Computed values

| Formula | Space group | Case | Theory | Remark | WF [eV] |
|---|---|---|---|---|---|
| PdTa5(110) | P4/mmm | 7.0 Å film | DFT-PBEsol | - | 4.7 |
| AgIn4(001) | I4/m | 9.8 Å film | hybrid DFT (HSE06) | doubtful: the cells may differ in a second way, such as a distortion that only some of them made, so their differences needn't come from the stated change | 3.9 |
| lithium tantalate(010) | Cmcm | 7.5 Å film | DFT (LDA) | - | 5.6 |
| In2Pd2Sc(0001) | P-3m1 | 10.9 Å film | BEEF-vdW | - | 4.2 |
| Cu3Au-type Cu3Pd(311) | - | 4.4 Å film | HISS | doubtful | 4.6 |
| Cu2Sb2Se5 | - | neutral Se-on-Cu antisite defect (Se_Cu) in a sheet, 36-atom cell | vdW-DF | doubtful | 5.5 |
| CLa5S4(110) | I4/m | 12.9 Å film | hybrid DFT (HSE06) | - | 2.2 |
| MnO8Sb2V(100) | Cmmm | 9.7 Å film | hybrid DFT (HSE06) | - | 6.2 |
| CaLaS2 | - | (110)-oriented film, about 12 Å thick ({100} on the underlying cubic axes), with Sr for the outermost Ca | HSEsol | - | 1.7 |
| Ga5NiPdSr(010) | Imm2 | 10.7 Å film | HSE12s | - | 3.9 |
| CN2NbTi2(110) | I4mm | 10.7 Å film | HSE12+SOC | - | 3.0 |
| HfMg3Sc4(110) | P4/mmm | 4.5 Å film | DFT (r2SCAN) | - | 3.3 |
| Cu2Ga2YZr(11-20) | P-6m2 | 8.5 Å film | DFT (r2SCAN) | - | 4.1 |
| MoNi3Pt3(0001) | P63/m | 10.7 Å film | HSE12s | - | 5.2 |
| NbW(110) | Amm2 | 8.3 Å film | rev-vdW-DF2 | - | 4.1 |
| Nb5Pd2(100) | I4/mmm | 4.9 Å film | hybrid DFT (HSE06) | - | 3.7 |